Calculated properties

compound, system, functional, remark, result
regular Ge–Ge pair bond in the near-interface region of GeO2 on Ge(001), "1.1 Å into the Ge from interface 1, total charge 0, reaction: Ge-Ge + H2O → Ge-OH + H-Ge", RPBE, one path at one site in one model; an end point may not be fully relaxed; not checked against measurements, "forward activation energy 2.38 eV; reverse barrier 0.71 eV; reaction energy, ΔE 1.68 eV"
"initially bare Si(100), with buckled dimers (p(2×2)), after adding 13.5 F per nm²", "one impact of a neutral 25 eV Ar atom, incident along the normal, aimed at a point 0.1 Å from the middle of the widest gap between the top atoms, on a line that passes 1.44 Å from F 0.5 Å below the top and 0.89 Å from Si 3.5 Å below the top, slab at 0 K", r2SCAN+rVV10 on r2SCAN geometries, "not checked against measurements; a longer run might end differently; one trajectory, not a mean", "net energy change of the relaxed slab plus any departed species at rest, relative to the pristine slab and the free projectile 2.46 eV"
O_3≡Si• center near the Si(001)/nitrided SiO2 interface, "5.8 Å into the amorphous SiO2 from interface 1, total charge 0, reaction: Si• + H2 → Si-H + H", LC-ωPBE, one path at one site in one model; the same calculation in HSE06 missed its lab check, "initial-state energy, EIS, with the lone neutral dangling bond and H2 in the gas phase as the energy zero 0.57 eV; relative energy of the transition state (zero: separated neutral dangling bond and H2 gas molecule) 1.00 eV; final-state energy relative to the isolated neutral dangling bond and gas-phase H2 0.69 eV; E(separated products) − E(separated reactants) 0.37 eV"
perovskite SrTiO3 with 1 Y substituting for Ti and 1 H interstitial per 8 formula units, "lowest arrangement found, stress-free, space group P1", r2SCAN+rVV10, not checked against measurements, Ti-site ECoN 5.3; largest deviation of Ti from its ideal lattice site 0.22 angstrom; mean yttrium–ligand distance 2.190 angstrom; min. Y bond length 2.164 angstrom; Y-site ECoN 6; largest deviation of Y from its ideal lattice site 0.06 angstrom
glassy InGaZnO4, "reaction Ga-O + H2 → Ga-H + H-O of one molecule with one Ga-O bond, at the bond with the lowest transition state found", r2SCAN+rVV10, "barely checked against measurements; a learned potential made the glass; probably about 0.2 eV too low, to judge by coupled cluster on molecules; the search is unsure in glasses with a metal; reducing the cations instead may be far more favourable; the attacked bond doesn't fully break; includes the molecule's move from another atom, where it may react more easily", activation energy relative to the molecule's lowest-energy state next to the bond 0.11 eV
face-centered cubic Ir, vanadium substitutional, DFT (r2SCAN), the same calculation in PBEsol missed its lab check, "Ω_rel -1.4 Å³; biaxial strain coefficient of the formation energy, (111) plane, tensile strain positive 49 meV/%; strain coefficient of the formation energy for uniaxial stress along [100], tension positive 14 meV/%"
reaction Ru(tmm)(CO)3* → Ru(CO)3* + tmm* on Ru(0001) precovered with 10.1 H per nm², "1.59 nm² cell, tmm: trimethylenemethane", harmonic transition-state theory on r2SCAN+rVV10//rev-vdW-DF2, "the same calculation in rev-vdW-DF2 missed its lab check on clean surfaces' barriers; the search may have missed a lower arrangement of the layer; DFT didn't follow the whole path; may be too fast, as any rise to the separated fragments isn't counted", "base-10 logarithm of the reaction probability per incident gas molecule at 300 °C, if not blocked by the layer 0.0"
amorphous SiO2 surface with an OH density of 4.1 nm⁻², "reaction O-[C3H9Si]* + Hf(NEtMe)4 → O-Hf(NEtMe)3* + [C3H9Si]NEtMe (Hf(NEtMe)4 = tetrakis(ethylmethylamido)hafnium) at a full inhibitor layer of (dimethylamino)trimethylsilane (bound by SiMe3(NMe2) + H* → SiC3H9* + C2H7N; 2.8 per nm²), 1.45 nm² cell, gas at 10 Pa", transition-state theory on r2SCAN+rVV10, "not checked against measurements; a higher saddle may lie on the way; from a constrained structure, not a true saddle; one patch of a glass that a learned potential made; the slab has a lower form; with estimated vibrations", "log10(A / s⁻¹) for the reaction from the adsorbed state at 250 °C 8.7; log10 of the first-order rate constant for reaction of the adsorbed species, in s⁻¹, at 250 °C -16.8"
single Cu adatom at an A-type step on Cu(111) with Ti in every other edge site, -, transition-state theory on RPBE with PBEsol's prefactor, the same calculation in r2SCAN+rVV10 missed its lab check on barriers; the added element's arrangement is assumed, k_edge per path for hopping along the step foot (T = 25 °C) 1.1e+07 s⁻¹; k_edge per path for hopping along the step foot (T = 100 °C) 1.4e+08 s⁻¹; k_edge per path for hopping along the step foot (T = 250 °C) 2.5e+09 s⁻¹; k_edge per path for hopping along the step foot (T = 400 °C) 1.3e+10 s⁻¹
"HI* + * → H* + I* on Si-terminated NiSi2(111), with * a surface site", -, r2SCAN+rVV10//rev-vdW-DF2, the same calculation in rev-vdW-DF2 missed its lab check, activation energy from the adsorbed reactant 0.20 eV; transition-state energy relative to the gas-phase reactant -0.07 eV
HfO2 in the tetragonal P42/nmc phase with 37.5% tin substitution on the cation sublattice, "stress-free, one quasi-random Hf20Sn12O64 cell", DFT (PBEsol), "not checked against measurements; the tetragonal cell is distorted, and is tetragonal only on average", "min(apc, bpc, cpc) 5.042 angstrom; intermediate pseudocubic lattice constant 5.088 angstrom; longest pseudocubic lattice parameter 5.283 angstrom"
amorphous In-Ga-Zn-O (In:Ga:Zn = 4:2:3), "In atom (neighbours O at 2.04, 2.08, 2.10, 2.11 and 2.25 Å; nearest metal Zn at 3.11 Å; 5.04 Å from the defect) at an O vacancy (charge +1; the missing O was bonded to 1 In, 1 Ga and 1 Zn; nearest metals Ga at 1.9 Å, Zn at 2.4 Å, In at 2.5 Å, Zn at 2.9 Å and In at 3.5 Å)", HSE06 on r2SCAN geometries, a learned potential made the glass; it may ionize in a larger cell; this form is never the stable one in HSE06, s-projected atomic spin population (PAW sphere) 0.005 electrons; p-electron spin moment of the atom within its PAW sphere 0.002 electrons; d spin density integrated over the atom's PAW sphere 0.001 electrons